- Ta2TiO6 [C2/m], N substituting for O (site 4 of 5), 4.17% N: r2SCAN meta-GGA a-axis lattice constant 9.079 Å, lattice constant b 6.756 Å, c lattice constant 7.389 Å, doped-site bond distance d_avg, averaged over the 3 nearest neighbours 1.996 Å, volume change per atom -0.083 %
- Sc2RuNi [Fm-3m]: r2SCAN meta-GGA a-axis lattice constant 6.337 Å, crystal density 6.518 g/cm3, mean nearest-neighbour (NN) spacing 2.744 Å, shortest interatomic distance 2.744 Å
- HgZn2SSe2 [Imm2], I replacing Se (next to 2 Hg and 2 Zn), 1 in 10: r2SCAN meta-GGA a-axis lattice constant 4.032 Å, lattice constant b 4.113 Å, c lattice constant 17.72 Å, doped-site bond distance d_avg, averaged over the 4 nearest neighbours 2.943 Å, volume change per atom 3.325 %
- Rb3CrO8 [I-42m], Mo substituting for Cr, 1 in 4: HSE06 hybrid DFT a-axis lattice constant 7.029 Å, c lattice constant 8.002 Å, doped-site bond distance d_avg, averaged over the 8 nearest neighbours 2.003 Å, volume change per atom 1.313 %
- ε-InSe, Pb replacing Se (site 1 of 2), 25% Pb: r²SCAN+rVV10 a-axis lattice constant 3.940 Å, c lattice constant 17.95 Å, doped-site bond distance d_avg, averaged over the 3 nearest neighbours 3.132 Å, volume change per atom 2.473 %
- Ni6Ge2Si [P-62m], Cu replacing Ni (13-fold site), 1 in 18: DFT (PBEsol) a-axis lattice constant 6.394 Å, c lattice constant 2.889 Å, doped-site bond distance d_avg, averaged over the 13 nearest neighbours 2.600 Å, volume change per atom 0.810 %
- CaSn2Br6 [C2/m], Ag replacing Sn, 1 in 6: rVV10 a-axis lattice constant 14.43 Å, lattice constant b 4.253 Å, c lattice constant 9.675 Å, doped-site bond distance d_avg, averaged over the 6 nearest neighbours 2.942 Å, volume change per atom -3.511 %
- Cu6Zn5Ge [P2/m], Co replacing Cu (next to 4 Cu, 2 Ge and 6 Zn), 1 in 12: r2SCAN meta-GGA (remark: doubtful: the cells may differ in a second way, such as a distortion that only some of them made, so their differences needn't come from the stated change) a-axis lattice constant 4.132 Å, lattice constant b 5.808 Å, c lattice constant 6.579 Å, doped-site bond distance d_avg, averaged over the 12 nearest neighbours 2.621 Å, volume change per atom -1.148 %
- TaPd2 [Immm], Ag replacing Pd, 1 in 18: r2SCAN meta-GGA a-axis lattice constant 2.868 Å, lattice constant b 3.866 Å, c lattice constant 8.440 Å, doped-site bond distance d_avg, averaged over the 12 nearest neighbours 2.822 Å, volume change per atom 0.419 %
- ilmenite-type ZnTiO3 [R-3], Mg replacing Ti, 1 in 8: r2SCAN meta-GGA a-axis lattice constant 5.077 Å, c lattice constant 13.84 Å, doped-site bond distance d_avg, averaged over the 6 nearest neighbours 2.084 Å, volume change per atom -0.053 %
- hexagonal InGaO3 [P63/mmc], Ca replacing In, 1 in 6: r2SCAN meta-GGA a-axis lattice constant 3.357 Å, c lattice constant 12.02 Å, doped-site bond distance d_avg, averaged over the 6 nearest neighbours 2.342 Å, volume change per atom 1.282 %
- Mg3Nb6O11 [P-3m1], Gd replacing Nb, 1 in 12: DFT (PBEsol) a-axis lattice constant 6.068 Å, c lattice constant 7.502 Å, doped-site bond distance d_avg, averaged over the 5 nearest neighbours 2.239 Å, volume change per atom 1.752 %